compound; symmetry; system; theory; remark; result
Mg5ZnSe6 (magnesium zinc selenide); Cmmm; -; mBJ; doubtful; effective mass of electrons 0.37 m₀
Pb2ZrSnO6; Fm-3m; -; rSCAN; -; calculated bandgap 3.03 eV
ordered Sn0.2Si0.8; Cm; biaxial ε∥ = +2.4%, (001) plane; DFT-PBEsol; -; "d_max from Sn to its first coordination shell 2.598 Å; strain component in the direction normal to (001) -1.046 %"
ordered Sn0.25Si0.75C; P3m1; biaxial ε∥ = +1%, (0001) plane; DFT-PBE; -; "E_strain 3.373 meV per atom; ⟨σ∥⟩ (tension positive) 4.459 GPa"
ordered Sn0.625Ge0.375O; Cm; -; rev-vdW-DF2; -; "length of lattice vector a 4.980 Å; cell parameter along the b axis 4.610 Å; c lattice constant 23.51 Å; ρ 5.780 g/cm3; mean NN distance 2.068 Å; angle β between the conventional lattice vectors a and c 90.08 deg"
thortveitite-type In2Ge2O7; C2/m; +3% biaxial strain in (001), no Poisson relaxation; PET-OMat-S (machine-learned potential); -; "E_strain 20.34 meV per atom; ⟨σ∥⟩ (tension positive) 7.523 GPa"
TaSbO5; Amm2; -; DFT-PBEsol; -; formation enthalpy -2.11 eV per atom
CdZn2S3; P3m1; -1.2% uniaxial strain along [1-100]; RPBE; -; calculated min. direct gap 1.582 eV